Computed values

DFT-HSE06 run on copper gallium disulfide (CuGaS2) (Cm, No. 8) finished: calculated E_gap = 1.60 eV [experiment: CuGaS2 (chalcopyrite, I-42d): band gap = 2.43 eV (300 K)]
DFT-r2SCAN run on LiOH·H2O (C2/m, No. 12) finished: bulk elastic modulus = 37 GPa
DFT-PBE run on Ta2Ni3Si (P63/mmc, No. 194) finished: mass density = 11.99 g/cm³, energy of cohesion = 6.32 eV/atom, density of states at the Fermi energy = 1.35 per eV per atom
r2SCAN+U+rVV10 run on VTcCl6 (P-1, No. 2) finished: mass density = 3.35 g/cm³
r2SCAN+D4 run on Hg9O6Br2 (P-1, No. 2) finished: enthalpy of formation = -0.35 eV/atom
r2SCAN+rVV10 run on Cs4I3Cl (P4/mmm, No. 123) finished: mean atomic volume = 43.4 Å3/atom
DFT-r2SCAN run on GdZnIn (P63mc) finished: net spin moment = 0.00 μ_B/atom
DFT-r2SCAN run on potassium tetrafluoromanganate(III) (KMnF4) (C2/c, No. 15) finished: mass density = 3.18 g/cm³, signed distance to the hull of all other phases (positive above) = 25 meV/atom, energy of cohesion = 4.25 eV/atom
DFT-r2SCAN run on CuFe3S5 (P21, No. 4) finished: mass density = 3.61 g/cm³, signed distance to the hull of all other phases (positive above) = 38 meV/atom, energy of cohesion = 4.13 eV/atom
DFT-r2SCAN run on Ca2Hg3Tl3 (Im-3m, No. 229) finished: net spin moment = 0.00 μ_B/atom
DFT-r2SCAN run on La2Hf4O11 (C2) finished: mass density = 8.88 g/cm³, energy of cohesion = 7.51 eV/atom
DFT-HSE06 run on chalcopyrite zinc germanium diarsenide finished: calculated E_gap = 0.98 eV [experiment: band gap = 1.15 eV (chalcopyrite, 300 K)]
DFT-HSE06 run on TlCu2I3 (Cmcm, No. 63) finished: calculated smallest valence-to-conduction band separation at the same k-point = 2.88 eV
DFT-r2SCAN run on CePtSb (P63mc) finished: mass density = 10.25 g/cm³, signed distance to the hull of all other phases (positive above) = -67 meV/atom, energy of cohesion = 5.33 eV/atom, density of states at the Fermi energy = 0.23 per eV per atom
r2SCAN+rVV10 run on CaCo3Cu2As3 (Cmcm) finished: calculated E_gap = 0.00 eV
DFT-r2SCAN run on RuMo2Se4 (P-1) finished: enthalpy of formation = -0.68 eV/atom